Computed values

[HSE06] GeSi2N4 (space group #227): computed band gap = 4.71 eV
[r2SCAN+rVV10] BiCd2Cl7(20-1) slab (space group #4): surface energy = 0.20 J/m2
[r2SCAN+rVV10] Hg3Cd2Te5 (space group P3m1): volume = 34.7 Å³/atom
[r2SCAN with spin-orbit coupling in second variation] Cr3TiTe6 (space group P-31m): orbital moment of the most magnetic atom in r2SCAN = 0.042 μB
[r2SCAN+rVV10] LiInI4 (space group P21/c), (102) surface: surface energy = 0.20 J/m2
[r2SCAN+rVV10] ZrRuF8 (space group #2): density = 4.42 g/cm³, energy above competing phases = 31 meV/atom, cohesive energy = 4.96 eV/atom
[r2SCAN+rVV10] Ti3Cu3Sb4 (space group R3m): energy of formation = -0.29 eV/atom
[r²SCAN] Cd4Ta2O9 (space group P-3c1): bulk modulus = 152 GPa
[r²SCAN] LaYIn4 (space group #38): energy of formation = -0.58 eV/atom
[r2SCAN+DMFT at 600 K with a fixed double counting, paramagnetic] HfFe11Co4Be32 (space group F-43m), double counting: fixed, bands: r2scan, kelvin: 600: paramagnet's gap by DMFT = 0.0 eV, paramagnet's largest lasting local moment along one axis by DMFT = 1.10 μB, largest instantaneous local moment along one axis by DMFT = 1.95 μB
[PBEsol+DMFT at 600 K with a fixed double counting, paramagnetic] Zr3VO (space group #221): paramagnet's gap by DMFT = 0.0 eV, mass enhancement by DMFT = 1.54, electronic heat capacity coefficient γ by DMFT, per formula unit = 12.9 mJ/(mol K²), instantaneous local moment by DMFT = 2.24 μB, lasting local moment by DMFT = 1.03 μB
[r²SCAN] Gd3Nb4O3 (space group #139): volume = 17.0 Å³/atom
[diffusion Monte Carlo on cohesion (with LDA's fixed nodes)] SrAl2Sb2O7 (space group R32): cohesive energy by diffusion Monte Carlo = 5.38 eV per atom
[r²SCAN] Fe6CoRhPt (space group #164): volume = 12.7 Å³/atom
[r²SCAN] Fe4In2O9 (space group #165): largest atomic moment = 3.80 μB, magnetisation = 0.00 T, lead of parallel spins over the best other order = -241 meV per magnetic atom
[r2SCAN+rVV10] Mg3WP4 (space group Pca21): energy of formation = -0.52 eV/atom